First-principles data

gaseous TiF4, name: titanium tetrafluoride by PBE0-D3(BJ)//ωB97X-D3(BJ) (remark: not checked against measurements) → adiabatic ionization energy (AIE) 14.31 eV, vertical electron affinity 0.59 eV, EA (adiabatic) 1.57 eV, anion vertical electron detachment energy (VEDE) 2.58 eV
amorphous Al2O3 with 7.2 OH per nm², reaction O-H* + MoCl5 → O-MoCl4* + HCl at a full inhibitor layer of butyl(dimethylamino)dimethylsilane (bound by SiMe2(nBu)(NMe2) + H* → SiC6H15* + C2H7N; 2.7 per nm²), less one molecule per cell,, 1.11 nm² cell by r2SCAN+rVV10 (remark: not checked against measurements; an unconfirmed saddle; one patch of a glass that a learned potential made; the reference layer relaxed to a lower form; the slab has a lower form) → apparent barrier (transition state vs. separated reactants) -0.12 eV, activation barrier relative to the adsorbed state 1.10 eV, change in transition-state energy on inhibition, inhibited minus uninhibited, most favourable site on each surface 1.19 eV
AlN(10-10), with one OH on each top Al and one H on each top N, after replacing 4.3 OH per nm² by F, 0.93 nm² cell by r2SCAN+rVV10 (remark: from a provisional projection; the starting surface has a lower form) → mean ICOHP in the starting surface of the aluminum–nitrogen back bonds that remain intact, surface Al subsequently bonded to 1 added F -5.43 eV, final-state average ICOHP of the unbroken back bonds to N of surface Al atoms having 1 added F neighbours -5.47 eV
Si0.5Ge0.5(100)(2×1) with one Cl per dimer atom, etch step (*Ge)(*Si)SiCl2 → the surface without it + SiCl2(g) (SiCl2 leaving; once the site has reacted with 1 HCl), 1.22 nm² cell by HSE06-D3(BJ)//r2SCAN+rVV10 with a ωB97M-V cluster correction (remark: r2SCAN+rVV10 missed its lab check on barriers; a lower path may exist; includes the strain of a crowded layer; one random arrangement of the alloy; the product is barely a minimum; the saddle may be that of another motion) → reverse activation barrier relative to the adsorbed products 0.14 eV
the aqueous cleavage of the Si-N bond of Si(OPO(OH)2)(OH)2-NHSiH3 (a cluster model of nitride in phosphoric acid) by HF with H3O⁺, 3 further explicit waters, etchant at 1 mol/L, its parts already together, associative path by LC-ωPBE-D3(BJ)/SMD//B3LYP-D4 (remark: this method missed its lab check) → G(reactant complex) − G(separated reactants) at 25 °C 0.3 kJ mol⁻¹, free energy of TS1 (Si–F formation with H transfer) relative to the isolated reactants at 25 °C 7.2 kJ mol⁻¹, free energy ΔG of the reaction intermediate referenced to infinitely separated reactants (adduct, 25 °C) -43.1 kJ mol⁻¹, Gibbs energy of the Si–N cleavage transition state (TS2) at 25 °C measured from the reactants at infinite separation -21.4 kJ mol⁻¹, product-complex free energy at 25 °C, referenced to the free reactants -86.1 kJ mol⁻¹
gaseous Si(O)H2, name: dihydridooxosilicon by B2GP-PLYP-D3(BJ)//ωB97X-D3(BJ) → vertical ionization potential 10.91 eV
beta-Ga2O3 (space group C2/m), vacancy on the Ga sublattice, on the Ga site with 4 O neighbours at a mean 1.84 Å, net spin 3 μB at charge +2 and 2 μB at charge +1 by HSE06 + one-dimensional multiphonon theory (remark: the same atoms are lower as another defect; the spin is unsure; the host also self-traps holes; the repulsion is overstated; such values missed their lab check badly, and real capture can be far faster) → hole capture cross-section σ_p at 300 K via direct multiphonon emission, defect charge q = +1 before capture 8e-22 cm², hole capture cross-section σ_p at 150 K via direct multiphonon emission, defect charge q = +1 before capture 3e-24 cm², hole capture cross-section σ_p at 450 K via direct multiphonon emission, defect charge q = +1 before capture 1.2e-20 cm², nonradiative hole capture coefficient at 300 K, direct multiphonon emission, for a centre initially in charge state +1 4.9e-15 cm³/s, apparent activation energy E_σ for hole capture at charge +1, from the cross-section near 300 K 0.19 eV
W (space group Im-3m), isolated [111] nanowire with a diameter of 0.94 nm, made, 12 atoms per repeat, 300 K, current along the wire by RPBE on rescaled r2SCAN geometries (remark: not checked against measurements) → ballistic conductance G_b 10.4 G₀, G_ballistic/A 1.14 ×10¹⁵ S/m², ballistic conductance per unit area relative to bulk 1.32, bulk-normalized conductivity (CRTA, same τ as bulk) 0.736